Calculated properties

Sn2Pt9Hf in P4/mmm, neutral Hf-on-Pt antisite defect (Hf_Pt) (site 2 of 4), 24-atom supercell
functional: r2SCAN meta-GGA
density of states within about 0.4 eV of the Fermi energy: 0.349 states/eV per atom

Sn3AlIr4La2 in P-4m2
functional: HSE12
density of states within about 0.4 eV of the Fermi energy: 0.469 states/eV per atom

infinite-layer CuBaO2
functional: r2SCAN meta-GGA
density of states within about 0.4 eV of the Fermi energy: 0.203 states/eV per atom

Fe3CrV4 in P4/mmm, neutral vacant Fe site (Va_Fe) (8-fold site), 32-atom supercell
functional: DFT-LDA
density of states within about 0.4 eV of the Fermi energy: 1.256 states/eV per atom
electron spin polarization in an energy window around EF: 4.16 %
largest atomic spin magnetic moment: 0.472 μB

NiCoCaGe2 in I-4m2, neutral vacant Co site (Va_Co), 25-atom supercell
functional: r2SCAN meta-GGA
density of states within about 0.4 eV of the Fermi energy: 0.487 states/eV per atom
electron spin polarization in an energy window around EF: 5.97 %
net spin magnetisation per cell: 4.291 μB
largest atomic spin magnetic moment: 1.069 μB

GaCu3La2Ge4 in P-4m2, neutral Cu-on-Ge antisite defect (Cu_Ge) (site 1 of 3), 30-atom supercell
functional: GGA-PBEsol
density of states within about 0.4 eV of the Fermi energy: 0.308 states/eV per atom

Sc4SbTe3 in Cmmm, neutral vacant Sc site (Va_Sc) (next to 1 Sb and 5 Te), 32-atom supercell
functional: HSE12s
density of states within about 0.4 eV of the Fermi energy: 0.473 states/eV per atom

La2Ir3Ga in R-3m, neutral La-on-Ga antisite, 24-atom cell
functional: GGA-PBEsol
density of states within about 0.4 eV of the Fermi energy: 0.591 states/eV per atom

WMo2TaS8 in Imm2
functional: r2SCAN+D3(BJ)
density of states within about 0.4 eV of the Fermi energy: 0.229 states/eV per atom
alloy formation enthalpy from the P-6m2 parent compounds TaMoS4 and MoWS4: -0.265 meV per atom

SnAuBa in P63/mmc, Sn-site Pb (Pb_Sn), site fraction 1/8
functional: HSE06 hybrid DFT
density of states within about 0.4 eV of the Fermi energy: 0.746 states/eV per atom

ordered Hf0.625Ti0.375C in C2/m
functional: r2SCAN meta-GGA
density of states within about 0.4 eV of the Fermi energy: 0.214 states/eV per atom

MoNi2Cu in P4/mmm, Zn substituting for Ni, 1 in 16
functional: r2SCAN meta-GGA
density of states within about 0.4 eV of the Fermi energy: 0.718 states/eV per atom

ordered Hf0.25Zr0.5Ti0.25N in C2/m
functional: r2SCAN+D3(BJ)-ATM
density of states within about 0.4 eV of the Fermi energy: 0.367 states/eV per atom

GaAuLa6 in C2/m, Au-site Zn (Zn_Au), site fraction 1/4
functional: r2SCAN meta-GGA
density of states within about 0.4 eV of the Fermi energy: 0.960 states/eV per atom

ordered RuCl2.5Br0.5 in Amm2
functional: rev-vdW-DF2
density of states within about 0.4 eV of the Fermi energy: 0.726 states/eV per atom

In3Sc2Sr in P4/mmm, In-site Cd (Cd_In) (14-fold site), site fraction 1/12
functional: HSEsol
density of states within about 0.4 eV of the Fermi energy: 0.487 states/eV per atom

Ga4Zr8CN3 in P-3m1, neutral vacant Zr site (Va_Zr) (site 1 of 4), 48-atom supercell
functional: r2SCAN+D3(BJ)
density of states within about 0.4 eV of the Fermi energy: 0.341 states/eV per atom

BaMg2AgGa in I4mm
functional: BEEF-vdW
density of states within about 0.4 eV of the Fermi energy: 0.652 states/eV per atom

Ba2CaReO6 in Fm-3m
functional: HSE06 hybrid DFT
density of states within about 0.4 eV of the Fermi energy: 0.428 states/eV per atom

Mo4Ta2BC3 in Amm2
functional: rev-vdW-DF2
density of states within about 0.4 eV of the Fermi energy: 0.537 states/eV per atom

4H-NbSe2 in P-6m2, Te substituting for Se (site 1 of 4), 4.17% Te
functional: GGA-PBEsol
density of states within about 0.4 eV of the Fermi energy: 0.751 states/eV per atom

Ru3Cu2O8 in C2/m
functional: r2SCAN+rVV10
density of states within about 0.4 eV of the Fermi energy: 0.470 states/eV per atom
electron spin polarization in an energy window around EF: -34.87 %
largest atomic spin magnetic moment: 1.136 μB

Mn4MoTi in F-43m, neutral vacant Ti site (Va_Ti), 24-atom supercell
functional: DFT-LDA
density of states within about 0.4 eV of the Fermi energy: 1.393 states/eV per atom

Ir7Ti4Si6 in Im-3m, Ti-site Ta (Ta_Ti), site fraction 1/8
functional: GGA-PBEsol
density of states within about 0.4 eV of the Fermi energy: 0.779 states/eV per atom